Calculated properties

Q: What does HSE06 hybrid DFT give for a slab model of the (100) surface of Hf2TaSi2 (roughly 14 angstroms thick, using the ordered phase's crystallographic axes, outermost hafnium atoms replaced by niobium)?
A: The WF is 4.28 eV.

Task: estimate the r2SCAN meta-GGA result for a slab model of the (10-10) surface of ZrNi2Si (roughly 10 angstroms thick, using the ordered phase's crystallographic axes, outermost nickel atoms replaced by platinum).
Answer: WF 4.02 eV

Q: What does vdW-DF3-opt2 give for Zr2Zn3(001) (Cmcm, No. 63) (t_film = 8.4 Å)?
A: The WF is 4.34 eV.

Q: What does BLYP give for TiTaNbIr(110) (F-43m, No. 216) (t_film = 11.2 Å)?
A: The WF is 4.02 eV.